DFT results

According to r2SCAN on r2SCAN+rVV10 geometries, a surface Hf atom (bonded to 6 O, and to I of the adsorbate; 1.4 Å below the adsorbate-free surface's top heavy atom; one of 4 alike) beside reacted TiI4 (split into I3Ti (on Hf and O) and I (on Hf)) on pristine (-111) facet of m-HfO2 (at a coverage of 0.76/nm²) (remark: other products may be lower) has a Bader atomic charge q(Hf) in the electronic ground state of 2.60 e, a Hf Bader charge (core-hole state, incl. hole charge) of 2.69 e and a spread of initial-state Hf 4f7/2 binding-energy shifts over like sites (maximum minus minimum) of 0.43 eV.